r2SCAN on HSE06 geometries run on diamond (carbon), tin-vacancy complex, charge +1, spin 1/2, about C2h symmetry, nucleus: C with 3 C at 1.51 Å and 1 Sn at 2.09 Å, with the most spin, mean of 2 alike (remark: in a test radical the isotropic part was over 25% off the all-electron value) finished: isotropic ¹³C hyperfine coupling a = 79.2 MHz, axial ¹³C hyperfine coupling b (A∥ = a + 2b) = 27.6 MHz
PBEsol on HSE06 geometries run on 4H-carborundum, selenium replacing carbon, 4H polytype, charge +1, spin 1/2, on the hexagonal site of C, about Cs symmetry, nucleus: C with 4 Si at 1.87 to 1.89 Å, 3.17 Å from the atom with the most spin (remark: rough, as it's sensitive to the k-mesh) finished: isotropic ¹³C hyperfine coupling a = 18.7 MHz, axial ¹³C hyperfine coupling b (A∥ = a + 2b) = 1.23 MHz